* Mo2P3 (molybdenum phosphide) (space group P-6m2): DFT-LDA (remark: doubtful: it includes the strain energy of another functional's geometry) energy of formation -0.6 eV/atom
* layered LiMoO2 (space group R-3m): PBEsol+SOC density of states within about 0.4 eV of the Fermi level 0.246 states/eV per atom
* HfPtS4 (hafnium platinum sulfide) (space group P-3m1), under biaxial strain of +2% in the (0001) plane: r²SCAN+D3(BJ) volume 21 Å³/atom
* Ga2AlAs3 (space group Pmm2): r²SCAN+rVV10 (remark: doubtful: it includes the strain energy of another functional's geometry) energy of formation -0.5 eV/atom